Calculated properties

compound & space group & system & method & remark & ionisation energy [eV] \\
\hline
cadmium mercury zinc selenide CdHg$_{2}$Zn$_{2}$Se$_{5}$ & Imm2 & (010) surface plane, 8.3 Å thick layer & HISS & - & 6.21 \\
tantalum molybdenum selenide TaMoSe$_{4}$ & Cm & isolated sheet, 1-layer-thick film & r2SCAN+D3(BJ) & - & 5.56 \\
Pb2Bi2S5 & P-3m1 & sheet, 1 layer & HSE06 & - & 6.53 \\
zirconium titanium sulfide Zr$_{3}$TiS$_{8}$ & - & neutral Zr vacancy (V$_{\mathrm{Zr}}$) in a sheet, simulation box of 36 atoms & HISS & - & 7.44 \\
manganese silver aluminum sulfide Mn$_{2}$Ag$_{2}$AlS$_{6}$ & - & (010)-cut slab, slab thickness of about 10 Å, surface indexed in the ordered cell & r²SCAN & - & 5.49 \\
barium scandium gold telluride BaScAuTe$_{3}$ & Cmcm & (110) surface plane, 8.3 Å thick layer & BEEF-vdW & - & 4.55 \\
indium tantalum oxide InTaO$_{4}$ & Cmmm & (100) surface plane, 10.1 Å thick layer & PBEsol & - & 6.48 \\
In$_{2}$AlNP$_{2}$(010) slab & Imm2 & 5.9 Å thick layer & HLE16 & - & 5.47 \\
scandium indium sulfide ScInS$_{3}$ & - & La incorporated on the Sc sublattice (La$_{\mathrm{Sc}}$) in a sheet, substitution level 1/4 & HSE12s & doubtful & 7.14 \\
calcium zinc oxide CaZnO$_{2}$ & P3$_{1}$21 & (10$\bar{1}$0) surface plane, 15.7 Å thick layer & PBEsol+D3(BJ) & - & 4.43 \\
Janus SnSSe & - & isolated sheet, layer count 5 & HSE06@PBE & doubtful & 6.87 \\
CaBiO2I & I4mm & (100) surface, 6.0 Å film & HSE06 & - & 4.57 \\
Li-Sr-Bi compound Li$_{4}$SrBi$_{2}$ & R$\bar{3}$m & (11$\bar{2}$0) surface plane, 9.5 Å thick layer & r²SCAN & - & 3.87 \\
manganese chromium oxide MnCr$_{2}$O$_{8}$ & P$\bar{3}$ & isolated sheet, layer count 2 & rVV10 & - & 8.50 \\
Zn$_{3}$Se$_{2}$Te(10$\bar{1}$0) slab & P6$_{3}$mc & 7.1 Å thick layer & r²SCAN & - & 5.44 \\
Al$_{4}$AsSb$_{3}$(11$\bar{2}$0) slab & P3m1 & 10.6 Å thick layer & LDA & - & 5.07 \\
lead manganese bromide PbMnBr$_{4}$ & P2/m & isolated sheet, layer count 3 & rVV10 & - & 6.29 \\
AlSCl & - & neutral Al vacancy (V$_{\mathrm{Al}}$) in a sheet, simulation box of 36 atoms & PBEsol & doubtful & 7.78 \\
zirconium sulfide ZrS$_{2}$ & - & isolated sheet & HISS & - & 7.58 \\
lithium titanium oxide Li$_{2}$TiO$_{3}$ & C2/c & (010) surface plane, 12.8 Å thick layer & r²SCAN & - & 6.61 \\
cadmium zinc sulfide Cd$_{3}$Zn$_{2}$S$_{5}$ & C2 & (100) surface plane, 8.9 Å thick layer & PBEsol & - & 6.04 \\
indium gallium aluminum antimonide InGa$_{2}$Al$_{2}$Sb$_{5}$ & Cm & (010) surface plane, 4.4 Å thick layer & optPBE-vdW & - & 5.09 \\
rubidium potassium arsenide Rb$_{2}$KAs & P6$_{3}$/mmc & (0001) surface plane, 10.7 Å thick layer & HSE06 & - & 2.12 \\
sodium tantalum sulfide Na$_{3}$TaS$_{4}$ & I$\bar{4}$2m & (100) surface plane, 6.2 Å thick layer & PBEsol & - & 5.41 \\
CdZn$_{4}$Se$_{2}$Te$_{3}$(010) slab & Cm & 8.5 Å thick layer & PBEsol & - & 5.40 \\
AcOBr(100) slab & P4/nmm & 4.3 Å thick layer & HSE06 & - & 7.44 \\
LaRhGeO(100) slab & P4/nmm & 8.2 Å thick layer & r²SCAN & - & 3.66 \\
Cu$_{2}$HgSiS$_{4}$(100) slab & I$\bar{4}$2m & 5.4 Å thick layer & r²SCAN & - & 5.89 \\
silver copper aluminum telluride AgCuAl$_{2}$Te$_{4}$ & I$\bar{4}$2m & (100) surface plane, 12.1 Å thick layer & r²SCAN & - & 5.29 \\
lanthanum ruthenium aluminum oxide La$_{2}$RuAlO$_{6}$ & R$\bar{3}$ & (11$\bar{2}$0) surface plane, 8.3 Å thick layer & r²SCAN & - & 4.39 \\
beryllium cadmium oxide BeCdO$_{2}$ & I$\bar{4}$2d & (110) surface plane, 8.2 Å thick layer & HSE06 & - & 6.67 \\
magnesium cadmium zinc oxide MgCd$_{2}$ZnO$_{4}$ & C2/m & (010) surface plane, 4.7 Å thick layer & HISS & - & 5.35 \\